Computed values

## θ-aluminum oxide, substitutional gallium impurity at the aluminum site neighboring a substitutional nitrogen impurity at the oxygen site, most stable configuration of each charge state
HSE06 results
remark: not checked against measurements
relaxation volume ΔV_rel of the +1 charge state, Fermi energy at the valence band edge: 6.2 Å3
relaxation volume for q = +1, E_F at the CBM: 13.5 Å3
biaxial strain coefficient of the formation energy ((001) plane, tensile strain positive) in charge state +1, Fermi energy at the valence-band maximum: -263 meV/%
first derivative of the defect formation energy with respect to tensile strain, [100] uniaxial stress, q = +1, Fermi level pinned at the top of the valence band: -145 meV/%

## fragmentation of adsorbed Ni(CO)4 into Ni(CO)3 and CO adspecies on Al-terminated Ni2Al3(10-11)
r2SCAN+rVV10//rev-vdW-DF2 results
remark: the same calculation in rev-vdW-DF2 missed its lab check
activation barrier relative to the adsorbed reactant: 0.19 eV
E_TS relative to the gas-phase reactant: -2.27 eV

## hydroxylated β-Ga2O3(010) with 5.8 terminal and 5.8 bridging OH/nm², reaction O-Ga(NMe2)2* + H2O → O-Ga(NMe2)(OH)* + HNMe2 (co-reactant's ligand exchange; following O-H* + Ga(NMe2)3 → O-Ga(NMe2)2* + HNMe2; the grafted Ga is bonded to one O and one OH of the surface), lateral cell area of 1.37 nm²
ωB97M-V//r2SCAN+rVV10 results
remark: r2SCAN+rVV10 missed its lab check on barriers; a higher saddle may lie on the way; other bonds change too; the path ends above the lowest product, and the step's own rise may be far lower; the saddle covers only a later part of the step
overall reaction barrier, maximum energy rise from any state to a subsequent state, including product desorption: 0.83 eV

## GaP:Ge (F-43m, N_Ge = 7.7×10²⁰ cm⁻³, 3.12% of P sites), periodically repeated neutral dopants, lattice constants fixed at the undoped r2SCAN values, no SOC
r2SCAN results
remark: not checked against measurements
depth of E_F below the valence-band edge for rigid undoped-host bands with the same hole count: 0.216 eV
Fermi-level density of states N(E_F) for the same number of holes in rigid host bands: 5.5e+21 per eV per cm³

## monoclinic HfO2(010) between Mo(110) electrodes with 5.6 more O per nm², O atom (bonded to 1 Mo at 2.01 Å and 2 Hf at 2.03 to 2.05 Å; 2.9 Å from the defect's centre; 1.9 Å into the monoclinic HfO2(010) from the electrode's outer plane) at N on O's site (1.7 Å into the monoclinic HfO2(010) from the electrode's outer plane) in a stack
r2SCAN ΔSCF results
remark: atoms' shifts narrowly missed their lab check; one small model of the interface; the shift's zero is unsure by a few tenths of an eV
O 1s BE shift (zero at the mean line of defect-free monoclinic HfO2(010), 3–5.5 Å from the metal): -1.10 eV

## the reaction SiCl2F2* → SiCl2F* + F* on Ru/Si-terminated CsCl-type RuSi(110) precovered with 12.3 F per nm², 0.97 nm² cell
harmonic transition-state theory on optB88-vdW//rev-vdW-DF2 results
remark: the same calculation in rev-vdW-DF2 missed its lab check on clean surfaces' barriers; the surface itself rearranges; the layer rearranges into a lower form than its reference; the layer has a lower arrangement that the search missed; counts from the reactant's rearranged layer; may include a further rebuilding of the surface; only an estimate, as no saddle converged
200 °C forward rate constant, log10(k/s⁻¹): -13.8
300 °C forward rate constant, log10(k/s⁻¹): -9.5
400 °C forward rate constant, log10(k/s⁻¹): -6.5

## zirconium orthosilicate (ZrSiO4) [I41/amd], missing oxygen atom neighboring a missing silicon atom, charge -1, spin 1/2, about C1 symmetry, nucleus: Zr with 8 O at 1.92 to 2.38 Å, 4.51 Å from the atom with the most spin
PBEsol on HSE06 geometries results
remark: this charge is never the stable one; the isotropic part lacks core polarization
Zr-91 spin-dipolar hyperfine constant A_dip (A∥ = A_iso + 2A_dip): -2.00 MHz

## a Ga vacancy near the interface of SiO2 on the polar faces of Al0.25Ga0.75N, 1.2 Å into the Al0.25Ga0.75N from interface 2, the N face, (000-1), of Al0.25Ga0.75N against SiO2, at a site bonded to 4 N
TASK results
remark: one site in one model; includes a wider rearrangement of the stack; not converged with the cell's size; the same calculation in HSE06 missed its lab check
energy of the +2/+1 transition level relative to the valence-band edge of Al0.25Ga0.75N: 1.73 eV